wurtzite ZnO (space group P63mc), N on O's site next to a vacancy of Zn, charge -2, spin 1/2, about Cs symmetry, nucleus: Zn with 1 N at 1.90 Å and 3 O at 1.98 to 2.03 Å, 1.9 Å from the atom with the most spin, mean of 2 alike / DD-PBE0 on HSE06 geometries (remark: the isotropic part lacks core polarization) / isotropic ⁶⁷Zn hyperfine coupling a -29.8 MHz / axial ⁶⁷Zn hyperfine coupling b (A∥ = a + 2b) -2.36 MHz
YAl3N4 (space group Cm), Hf on Al's site, an ordered alloy, on the 2a site with 4 N neighbours at a mean 1.95 Å / DFT (r2SCAN) (remark: this charge state isn't settled) / distance from the Hf atom to its nearest neighbour, N (charge 0) 2.05 Å / displacement of the Hf atom from the lattice site (charge 0) 0.17 Å
SiBCN (amorphous, 8 at% H, model formula Si28B24N54C8H10), one triplet O2 molecule, transition state at the bottleneck of one simulation cell, in a ring of 7 Si, 4 B and 11 N atoms, centered 1.86 Å from the nearest atom of the unperturbed glass, shortest contact O–H 2.14 Å / r2SCAN+rVV10 (remark: the glass is a bond-switching model; the search can miss sites where the gas takes an electron or reacts; for the intact gas, which may also react with the glass) / Bader charge of the molecule -0.09 e / share of the free molecule's spin that stays on it 0.96 / bond length in the molecule 1.229 Å / largest displacement of an atom of the glass 0.44 Å / strain energy of the glass 0.22 eV
a-InGaZnO4 model prepared by cooling at 3 K/ps, O atom (bonded to 1 Ga and 2 Zn at 1.83 to 1.98 Å), non-defective cell, melt-quench realization 8 / r2SCAN with semicore states (remark: such values missed their lab check; a learned potential made the glass) / quadrupole coupling C_Q of ¹⁷O 5.70 MHz
AlF + Cl⁻ channel of DEA to gaseous AlFCl / PBE0-D3(BJ)//ωB97X-D3(BJ) (remark: not checked against measurements) / thermochemical threshold energy at 0 K -0.52 eV
amorphous InGaZnO_x (In/Ga/Zn molar ratio 2/2/1), Ga atom (neighbours O at 1.86, 1.87, 1.89 and 1.91 Å; nearest metal Ga at 2.85 Å; 2.8 Å from the defect) at interstitial H (charge +1; as a hydroxyl; nearest metals Ga at 2.4 Å, Zn at 2.5 Å, Ga at 2.5 Å, Ga at 2.8 Å and In at 2.9 Å) / LAK on r2SCAN geometries (remark: such values missed their lab check; a learned potential made the glass; includes a lasting rearrangement of the glass) / quadrupole coupling C_Q of ⁷¹Ga 25.8 MHz / field-gradient asymmetry η 0.60
hydroxylated m-HfO2(-111) slab with 2.3 singly coordinated and 2.3 bridge-bonded OH groups per nm² of surface, I atom (in HfI3; bonded to Hf, and to Hf of the surface; one of 2 alike) of reacted HfI4 (split into HfI3 (on Hf and O) and I (on Hf)), 0.76 nm⁻² coverage / r2SCAN ΔSCF on r2SCAN+rVV10 geometries (remark: not checked against measurements; other products may be lower) / core-level I 3d5/2 binding-energy shift (relative to I bonded to Hf in gaseous HfI4) -1.86 eV / initial-state part of the I 3d5/2 shift (relative to I bonded to Hf in gaseous HfI4) -0.87 eV / final-state (screening) part of the I 3d5/2 shift (relative to I bonded to Hf in gaseous HfI4) -0.99 eV
AlN (wurtzite), Mg content 12.5% and Zr content 12.5% of cation sites, zero stress, single Al36Mg6Zr6N48 SQS, monodomain state / DFT (r2SCAN) (remark: the same calculation in r2SCAN+rVV10 missed its lab check) / piezoelectric constant d33 14.4 pm/V / piezoelectric constant d31 -5.2 pm/V / piezoelectric constant d15 -2.5 pm/V / piezoelectric constant d33,f of a clamped film (along c) 9.49 pm/V